DFT results

r²SCAN gives CaZnSn in Cmcm a D(E) averaged from about 0.4 eV below to about 0.4 eV above E_F of 0.211 states/eV per atom.
OFR2 predicts that Ba3CaRu2O9 in P-3m1 has a D(E) averaged from about 0.4 eV below to about 0.4 eV above E_F of 0.617 states/eV per atom.
GGA-PBEsol predicts that a neutral zirconium-on-hafnium antisite in ordered Hf₀.₂Zr₀.₈C in I4/mmm (50-atom cell) has a D(E) averaged from about 0.4 eV below to about 0.4 eV above E_F of 0.144 states/eV per atom.
LDA predicts that molybdenum on the titanium site in Ti₃Zn₃N in Fd3̄m (1 in 12) has a D(E) averaged from about 0.4 eV below to about 0.4 eV above E_F of 0.670 states/eV per atom.
r2SCAN+rVV10 predicts that lead on the aluminum site in InAlTe₃ in R3m (1 in 7) (remark: doubtful: the result may have an error that comes from the set-up or the analysis) has a D(E) averaged from about 0.4 eV below to about 0.4 eV above E_F of 0.329 states/eV per atom.
GGA-PBEsol predicts that L12 TiPd₃ in Pm3̄m has a D(E) averaged from about 0.4 eV below to about 0.4 eV above E_F of 0.842 states/eV per atom.
vdW-DF gives a neutral platinum-site vacancy (next to 6 Al, 2 Pt, 2 Ta and 2 Ti) in TiTaPt₂Al₄ in Pmm2 (32-atom cell) a D(E) averaged from about 0.4 eV below to about 0.4 eV above E_F of 0.671 states/eV per atom.
HSE12 gives Cl substituting for B in IrB in P-6m2 (1 in 18) a D(E) averaged from about 0.4 eV below to about 0.4 eV above E_F of 0.165 states/eV per atom.
SOGGA predicts that a neutral manganese-on-gold antisite (site 1 of 4) in Mn₂Au₉Ag in P4/mmm (24-atom cell) (remark: not the ground state) has a D(E) averaged from about 0.4 eV below to about 0.4 eV above E_F of 0.438 states/eV per atom, a spin polarization P close to the Fermi level of -33.37 %, a net spin magnetic moment per cell of 22.36 μB and a largest local magnetic moment (spin contribution) of 4.118 μB.
r2SCAN+SOC gives a neutral hafnium-on-titanium antisite in Hf₂Ti₂Al₃ in Cmmm (28-atom cell) a D(E) averaged from about 0.4 eV below to about 0.4 eV above E_F of 0.526 states/eV per atom.
vdW-DF-cx gives Ba3Sr3Ca in P63/m a D(E) averaged from about 0.4 eV below to about 0.4 eV above E_F of 1.297 states/eV per atom.
mBEEF predicts that a neutral molybdenum-on-chromium antisite in Mo₇Cr in R3̄m (32-atom cell) has a D(E) averaged from about 0.4 eV below to about 0.4 eV above E_F of 0.655 states/eV per atom.
r2SCAN+SOC gives a neutral Ge vacancy in BaRuIrGe2 in I-4m2 (25-atom cell) a D(E) averaged from about 0.4 eV below to about 0.4 eV above E_F of 0.478 states/eV per atom.
HSE gives ZrAuGaSn in Pmmm a D(E) averaged from about 0.4 eV below to about 0.4 eV above E_F of 0.362 states/eV per atom.
LDA gives a neutral yttrium-on-nickel antisite in YNiP in P6₃/mmc (36-atom cell) (remark: doubtful: the average over energy may be far from the value at the Fermi level itself, and can even change the other way) a D(E) averaged from about 0.4 eV below to about 0.4 eV above E_F of 0.508 states/eV per atom.
HSE gives Re substituting for Mo in VMoC in P3m1 (16.7% Re) a D(E) averaged from about 0.4 eV below to about 0.4 eV above E_F of 0.368 states/eV per atom.